Simulation summary

Calculations on a (100) slab of La5Ge2C2 (space group Pbam) (La termination above La and GeC) with r²SCAN yield a WF of 2.60 eV.